Simulation summary

The Be_In-Si_In complex in indium phosphide (InP) (charge 0, Cs symmetry) was studied in r²SCAN (remark: further local modes may be missing; the cell may be too small), where its average Be–P bond length (3 bonds of the defect Be, 64-site supercell, single k-point) equals 2.264 Å, its average Si–P bond length (4 bonds of the defect Si, 64-site supercell, single k-point) equals 2.325 Å and its total spin moment m_spin equals 0 Bohr magnetons.